First-principles data

## ZnO (zinc monoxide), Os on the Zn site (Os(Zn)), charge +1, spin 3/2, about Cs symmetry, nucleus: Zn with 4 O at 1.95 to 1.97 Å, 3.53 Å from the atom with the most spin, mean of 2 alike
DD-PBE0 on HSE06 geometries results
remark: the ground state is unsure
⁶⁷Zn quadrupolar coupling constant CQ: -3.42 MHz
spin-up minus spin-down electron count in the atom's Voronoi cell: 0.008 electrons